DFT results

Crystal; Case; Method; Remark; d_N-Si (new bond, product state) [Å]
amorphous Si3N4 with 4.3 F and 4.3 NH per nm²; reaction F* + Hf(NEtMe)4 → NEtMe* + HfF(NEtMe)3 (Hf(NEtMe)4 = tetrakis(ethylmethylamido)hafnium), 1.16 nm² cell; r2SCAN+rVV10; "its edge-sharing tetrahedra may be unusually reactive; one patch of a glass that a learned potential made; the slab has a lower form"; 1.71